DFT results

Formula  Symmetry  Method  Result
monoclinic C7H4OClF  P21/c, no. 14  HSE06+D3  calculated VBM–CBM gap 4.3 eV
rhombohedral Ca3GaB3O9  R-3, no. 148  r²SCAN  V/N 10 Å³ per atom